Crystal	Functional	d(W–C) at the transition state for the bond being cleaved [Å]	Rigid-slab imaginary frequency at the first-order saddle point, given as a positive number [cm-1]	Transition-state net Bader charge of the adsorbate [e]	Zero-point energy contribution to the forward activation barrier [eV]
breakdown of W(CH3)3(CH) already adsorbed on tungsten (110) into W(CH3)3* and CH*	rev-vdW-DF2	2.80	40	-1.55	0.02